rev-vdW-DF2 run on Al(CH3)3Cl adsorbed on Al/Cu-terminated θ-CuAl2(101) (remark: this method missed its lab check) finished: formation energy ΔEf with respect to solid aluminum and gaseous CH₄, HCl and H₂ = -0.10 eV
r2SCAN+rVV10 run on bare (010) surface of β-Ga₂O₃, etch step SOCl2(g) → Cl (on 2 Ga) + SOCl (on 1 Ga and 1 O) (SOCl2 breaking its S-Cl bond), 1.37 nm² cell (remark: the surface is metastable, as it has a lower form) finished: HOMO level of the slab before the etch step (E_vac = 0) = -6.44 eV, E_LUMO − E_vac of the slab before reaction = -4.57 eV, change in surface-normal dipole per cell at the TS vs. the pre-reaction surface (outward positive) = -0.11 e Å
rev-vdW-DF2 run on the transition state for diffusion of O into the Ru(10-11) surface, the most weakly bound atom of an adsorbed layer of 10.6 O atoms/nm² (7 per cell), with the others left on the surface, between its most stable site on the surface and that up to 2.15 Å deep finished: lower frequency of the two O modes orthogonal to the reaction coordinate in a rigid host = 456 cm^-1, higher of the two O vibrational frequencies perpendicular to the path (host atoms fixed) = 533 cm^-1
r2SCAN on HSE06 geometries run on monoclinic HfO₂, complex of In at the Hf position and Si at the Hf position, charge 0, spin 1/2, about C1 symmetry, nucleus: Si with 5 O at 1.67 to 1.84 Å, part of the defect, 1.73 Å from the atom with the most spin (remark: a lower, rearranged state exists) finished: site spin magnetisation (Voronoi-cell integration) = -0.004 electrons
r2SCAN on HSE06 geometries run on sapphire (Al₂O₃), Pt at the Al position, charge -1, spin 1, about C3 symmetry, nucleus: Pt with 6 O at 2.09 to 2.22 Å, part of the defect and with the most spin (remark: transition-metal guests' couplings missed their lab check; the orbital term is left out, and may be large; in a test radical the isotropic part was over 25% off the all-electron value) finished: b(¹⁹⁵Pt) (A∥ = a_iso + 2b) = -22.1 MHz
HISS run on V_In–H complex near the a-HfO₂/a-In₂O₃ interface, 0.8 Å into the amorphous In2O3 from interface 1 (remark: one site in one model; shallow levels aren't counted; includes a wider rearrangement of the stack) finished: equilibrium charge state for EF = E_VBM of a-In₂O₃ = 3 e, charge state of lowest formation energy at the conduction band minimum of amorphous In₂O₃ = -2 e
r2SCAN-D4/SMD//B3LYP-D4 run on F⁻ attack on a SiH₂F-GeH₃ cluster representing SiGe with Si–Ge bond rupture in aqueous medium, 3 further explicit waters, etchant at 1 mol/L, associative path (remark: this method missed its lab check) finished: Gibbs energy at 25 °C of the second transition state, where the silicon–germanium bond breaks, referenced to infinitely separated reactants = 33.2 kJ/mol, second-intermediate free energy referenced to the free reactants (bond broken, entering group bonded to the centre, 25 °C) = 31.5 kJ/mol
r²SCAN run on luzonite-type Ga₀.₇₅Al₀.₂₅As, Cr interstitial, an ordered alloy (remark: a lower state may be missing) finished: unpaired-electron count n_unp at a net charge of +1 = 5, local magnetic moment on the Cr atom in charge state +1, within its PAW sphere = 3.59 μ_B
r²SCAN run on periclase (MgO), Ni at the Mg position, net spin 2 μB at charge 0 and 1 μB at charge -1 (remark: such energies were too low in their lab check) finished: vertical optical transition energy for electron ionization at q = -1 = 2.14 eV, classical (Franck-Condon) emission energy for radiative hole capture at charge -1 = 3.55 eV
r²SCAN run on Ta3N5 [Cmcm], Ir on Ta's site, on the 8f site with 6 N neighbours at a mean 2.09 Å finished: nearest-neighbour distance dNN of Ir (neighbour: N), charge +6 = 1.77 Å, iridium displacement from the lattice site in the +6 charge state = 0.27 Å, nearest-neighbour distance dNN of Ir (neighbour: N), charge +5 = 1.83 Å, iridium displacement from the lattice site in the +5 charge state = 0.22 Å, nearest-neighbour distance dNN of Ir (neighbour: N), charge +4 = 1.89 Å, iridium displacement from the lattice site in the +4 charge state = 0.16 Å
HSE06 + transition-state theory with r2SCAN prefactors run on oxygen vacancy (V_O) in amorphous indium gallium oxide with In:Ga = 2:1, 180-atom sample no. 7 (remark: a learned potential made the glass; not checked against measurements; corrected for the glass's own relaxation) finished: log10 D0 (cm²/s), q = +2, 100–400 °C = -0.6
r2SCAN+rVV10 run on isolated (0001)-oriented La₂O₃ film with 4 cation layers, taken from the hexagonal P-3m1 structure, indexed on a 3.9 × 3.9 × 6.1 Å cell, 2×2 cell, with 1 × (O replaced by 2 Cl) on each face per 53 Å² cell (remark: not checked against measurements; the film left that phase as it relaxed, and what it became depends on the search) finished: layer-averaged bond length for cation layer 1 (layer 1 outermost, both faces averaged) = 2.488 Å, layer-averaged bond length for cation layer 2 (layer 1 outermost, both faces averaged) = 2.430 Å